Simulation summary

Q: What does r2SCAN molecular dynamics give for the recoil ejection of F from the surface of monolayer of MoS2, then modified (S replaced by F: 1.4 per nm²) (kick along the outward normal to the F atom, which has 3 F-Mo bonds to the surface and lies 0.27 Å below the highest atom, 1.40 nm² cell at 0 K) (remark: not checked against measurements; the fragment may still share charge with the slab where its flight was stopped)?
A: The estimated outward kinetic energy of the ejected F atom after a recoil of 5.063 eV is 0.19 eV.

Q: What does r2SCAN+rVV10 give for the band of the N-N stretch of NH2 bonded to Mo and N (mixed with the skeletal bend at Mo bonded to 10 Mo and N; one mode per cell) at the reacting site after the step N2H4 → NHNH2* + H* (N2H4 dissociates at a bond to H) on pristine Mo(110) slab (cell area 1.1 nm²) (remark: not checked against measurements; the product may have lower forms)?
A: The out-of-plane IR intensity per cell is 3.0 km/mol.

Q: What does r2SCAN+rVV10 give for (Sr,Nb)-codoped Hf0.5Zr0.5O2 in the non-polar Pbcn phase, with Sr on 6.25% and Nb on 12.5% of cation sites (unstressed, disorder represented by a single Hf13Zr13Nb4Sr2O64 quasirandom cell) (remark: not checked against measurements)?
A: The shortest pseudocubic lattice parameter is 5.010 Å, the median of the three pseudocubic lattice parameters is 5.170 Å and the maximum pseudocubic lattice parameter is 5.551 Å.

Task: estimate the r2SCAN ΔSCF result for a Zn atom (neighbours O at 1.90, 1.97 and 1.99 Å; H at 1.66 Å; nearest metal Zn at 2.63 Å; 1.66 Å from the defect) at an O vacancy holding one H (charge +1; as H on metal; the missing O was bonded to 2 In and 2 Zn; nearest metals Zn at 1.8 Å, In at 2.2 Å, In at 2.2 Å, Zn at 2.9 Å and Zn at 3.5 Å) in amorphous In-Ga-Zn oxide (In:Ga:Zn = 5:1:3) (remark: not checked against measurements; a learned potential made the glass; without the cell's charged background, about 0.2 eV higher per unit of positive charge).
Answer: Zn 2p BE shift vs. mean Zn BE of the defect-free film 0.41 eV

Task: estimate the DD-PBE0 on HSE06 geometries result for the (Ge_La + Y_La) complex in hexagonal lanthanum(III) oxide (charge 0, spin 1/2, about Cs symmetry, nucleus: La with 7 O at 2.38 to 2.72 Å, 3.91 Å from the atom with the most spin, mean of 2 alike) (remark: this charge is never the stable one; the isotropic part lacks core polarization).
Answer: A_iso(¹³⁹La) 8.24 MHz and anisotropic ¹³⁹La hyperfine coupling constant b (A∥ = a + 2b) 1.15 MHz

Q: What does r2SCAN-D4/SMD//B3LYP-D4 with 12 explicit outer waters give for the deprotonation of [Zn(C2H6O7P2)(H2O)4] to [Zn(C2H5O7P2)(H2O)4]⁻ and H⁺ in aqueous solution (ligand, in any protonation state: 1-hydroxyethane-1,1-diphosphonate) (remark: the same calculation in ωB97M-V/SMD missed its lab check; the method's mean absolute error on like measurements is 2.6 log units)?
A: The −log Ka at 25 °C is 0.4.

Q: What does DD-PBE0 on HSE06 geometries give for Li on Zn's site next to a vacancy of Zn in wurtzite ZnO in P63mc (charge -1, spin 1, about C1 symmetry, nucleus: Zn with 4 O at 1.95 to 1.97 Å, 1.97 Å from the atom with the most spin, the higher in isotropic coupling's size of 2 such)?
A: The eQV_zz/h (⁶⁷Zn) is 11.1 MHz and the N↑ − N↓ in the atom's Voronoi cell is 0.005 electrons.

Q: What does HSE06 on r2SCAN geometries give for an O atom (bonded to 2 Ga and 1 Zn; 3.37 Å from the defect) at an O vacancy (charge +2; the missing O was bonded to 3 Ga; nearest metals Ga at 2.0 Å, Ga at 2.2 Å, Ga at 2.2 Å, Ga at 3.1 Å and Ga at 3.6 Å) in amorphous Ga-Zn mixed oxide with a molar Ga-to-Zn ratio of 5:1 (remark: such values missed their lab check; a learned potential made the glass)?
A: The ¹⁷O quadrupole coupling constant (C_Q) is 5.37 MHz.

Task: estimate the HISS result for near-interface V_Ga, fully strained (pseudomorphic) Al0.25Ga0.75N on GaN(0001) (interface 1 (Ga-polar (0001) GaN vs Al0.25Ga0.75N), 4.2 Å into Al0.25Ga0.75N, 4 N nearest neighbours) (remark: one site in one model; the defect moves or rebonds away from this site; not converged with the cell's size; the same calculation in HSE06 missed its lab check).
Answer: effective correlation energy U for defect charge q = +3 0.88 eV

Q: What does PBEsol on rescaled r2SCAN geometries give for the bound F–vacancy pair, with the vacancy on the B site, in hafnium diboride in P6/mmm (remark: not checked against measurements)?
A: The common logarithm of the vacancy content per matrix atom that puts half of the F in F–vacancy complexes at 100 °C is -44.4, the common logarithm of the vacancy content per matrix atom that puts half of the F in F–vacancy complexes at 400 °C is -24.8 and the common logarithm of the vacancy content per matrix atom that puts half of the F in F–vacancy complexes at 800 °C is -15.7.

Task: estimate the r2SCAN on HSE06 geometries result for N on Si's site next to Se on Si's site in diamond cubic Si in Fd-3m (charge 0, spin 1/2, about C3v symmetry, nucleus: Si with 4 Si at 2.35 to 2.37 Å, 3.75 Å from the atom with the most spin, mean of 6 alike) (remark: the cell is far too small for this state; sensitive to the k-mesh; the isotropic part lacks core polarization).
Answer: isotropic HFCC of ²⁹Si -13.4 MHz and axial spin-dipolar term b of the ²⁹Si A-tensor (A∥ = a_iso + 2b) -0.66 MHz

Task: estimate the hybrid DFT (HSE06) result for Si on Hf's site next to Si on Hf's site in HfSiO4 in I41/amd (charge +2, spin 1, about C1 symmetry, nucleus: Si with 4 O at 1.60 to 1.71 Å, part of the defect, 7.06 Å from the atom with the most spin).
Answer: N↑ − N↓ in the atom's Voronoi cell 0.000 electrons